Computed values

According to DFT (r2SCAN), Tl8CaO5 in #166 has a volume of 22.4 Å³ per atom.